At the HSE06 on r2SCAN geometries level, a Ga atom (bonded to 5 O; 3.64 Å from the defect) at interstitial H (charge -1; as H on metal; nearest metals Zn at 1.6 Å, In at 1.9 Å, Ga at 3.4 Å, Zn at 3.5 Å and Zn at 3.5 Å) in amorphous In-Ga-Zn oxide (In:Ga:Zn = 2:1:2) (remark: such values missed their lab check; a learned potential made the glass; usually not the lowest form at this charge) shows a quadrupole coupling C_Q of ⁷¹Ga of -24.4 MHz.

At the HSE06 on r2SCAN+rVV10 geometries level, monoclinic (P21/c) Hf0.5Zr0.5O2 where La occupies 6.25% of the cation sites and H occupies 3.12% of the anion sites (fully relaxed Hf15Zr15La2O62H2 supercell, one special quasi-random structure) (remark: not checked against measurements) shows a highest filled level relative to the polar Pca21 phase's (aligned at the anions) of -0.04 eV and a lowest empty level relative to the polar Pca21 phase's (aligned at the anions) of -0.15 eV.

At the rev-vdW-DF2 level, MoBr4(a) → MoBr3(a) + Br(a) on Si-terminated t-MoSi2(112) predosed to a coverage of 5.6 I atoms/nm² (slab cell with a surface area of 1.24 nm²) (remark: this method missed its lab check on clean surfaces' barriers; the surface itself rearranges; the layer rearranges into a higher form than its reference, and a lower one may exist; the search may have missed a lower arrangement of the layer) shows an activation barrier from the adsorbed reactant of 0.88 eV, an energy of the transition state relative to the gas-phase reactant of 0.47 eV and an energy of the transition state less that on the clean surface, both relative to the gas of 3.40 eV.

At the HSE06 level, the N_O–Al_Zr complex in ordered Hf0.5Zr0.5O2 (space group Pc, monoclinic) (polar orthorhombic phase, Hf and Zr in alternate (001) planes, charge +3, spin 1/2, on the O site with 1 Hf and 2 Zr at a mean 2.11 Å, about C1 symmetry, nucleus: Zr with 7 O at 2.09 to 2.30 Å, 3.01 Å from the atom with the most spin) (remark: the isotropic part is numerically unsure by about 3 MHz; the isotropic part lacks core polarization) shows an isotropic ⁹¹Zr hyperfine coupling a of -3.74 MHz.

According to rev-vdW-DF2//r2SCAN+rVV10, the reaction H* + H* → H2(g) (recombinative desorption) at two bonded surface atoms (Ga-H and Sb-H) on otherwise clean GaSb(110) (1.58 nm² cell) (remark: not checked against measurements) has a reaction energy (to the separated products) of -0.18 eV, a reaction energy (to the adsorbed products, before desorption) of -0.23 eV and a desorption energy of the gaseous product of 0.05 eV.

According to RPBE//r2SCAN+rVV10, the reaction N-H* + N-SiH(NMe2)2* → (N)2SiH(NMe2)* + HNMe2 (later ligand exchange; following N-H* + SiH(NMe2)3 → N-SiH(NMe2)2* + HNMe2; the grafted Si is bonded to one NH of the surface) on β-Si3N4(0001) with 6.0 NH2 and 6.0 NH per nm² (1.50 nm² cell) (remark: r2SCAN+rVV10 missed its lab check on barriers; a lower path may exist; may be largely strain) has an activation barrier (largest rise from a minimum to a saddle) of 2.31 eV and a reverse barrier (largest rise from a minimum to a saddle) of 1.57 eV.

According to binary-encounter-Bethe (BEB) theory on G0W0 levels//ωB97X-D3(BJ), gaseous MgCp (name: (cyclopentadienyl)magnesium) (remark: this method missed its lab check) has a peak total electron-impact ionization cross section of 15.4 Å².

According to r2SCAN+rVV10, a bilayer of H-WSeTe (Se-W-Te from the bottom) with its upper layer shifted 5/12 of the cell's long diagonal from AbA AbA stacking (sites lettered from the bottom, anions in capitals, AbA BcB is at 1/3) (remark: not checked against measurements) has an energy relative to AbA BcB stacking of 10.29 meV per unit cell, an interlayer spacing between the facing atomic planes of 3.476 Å and an electrostatic potential step (vacuum above minus below) of 1362.8 mV.

According to r2SCAN+rVV10//rev-vdW-DF2, the reaction IrCp(CO)2* → Ir(cyclo[CCHCHCHCH])(CO)2* + H* on Ir(111) precovered with 1.2 (Cp) per nm² (slab cell with a surface area of 1.61 nm²) (remark: the same calculation in rev-vdW-DF2 missed its lab check on clean surfaces' barriers) has an energy of the transition state relative to the gas-phase reactant of -3.17 eV and an energy of the transition state less that on the clean surface, both relative to the gas of 0.29 eV.

According to r2SCAN ΔSCF on r2SCAN+rVV10 geometries, a C atom (in C4CrO4; bonded to O and Cr, and to 2 Rh of the surface) of reacted Cr(CO)6 (split into C4CrO4 (on Rh) and 2 × CO (on Rh)) on bare Rh(111) slab (coverage 1.01 × 10¹⁴ cm⁻²) (remark: its lab check passed, but had no case like this; other products may be lower) has a core-level C 1s binding energy (from the Fermi level, calibrated to one measured line) of 285.14 eV.

According to r2SCAN+rVV10, an F atom (in C5HF6O2; bonded to C; one of 6 alike) of reacted hexafluoroacetylacetone (enol) (split into C5HF6O2 (on Hf) and H (on O)) on hydroxylated m-HfO2(001) at a bridging OH coverage of 7.6 nm⁻² (coverage 0.95 × 10¹⁴ cm⁻²) (remark: other products may be lower) has a bond length F-C of 1.34 Å and a height above the adsorbate-free surface's top heavy atom of 5.6 Å.

At the optB88-vdW//rev-vdW-DF2 level, the loss of one Br atom from adsorbed HfNBr3 to the Hf/N-terminated HfN(100) surface, leaving HfNBr2* and Br* (remark: the same calculation in rev-vdW-DF2 missed its lab check) shows an activation barrier from the adsorbed reactant of 0.45 eV.